DFT results

Formula & Space group & Case & Method & Remark & Result \\
\hline
tetragonal strontium lanthanum copper oxide (SrLa2Cu2O7) & I4/mmm & neutral oxygen monovacancy (VO), O-rich & r2SCAN & - & defect formation energy 0.49 eV \\
orthorhombic cesium erbium arsenide (Cs3ErAs2) & Ibam & - & HSE06 & 4f levels left out & calculated lowest direct bandgap 1.19 eV; calculated band gap including spin-orbit coupling 1.18 eV \\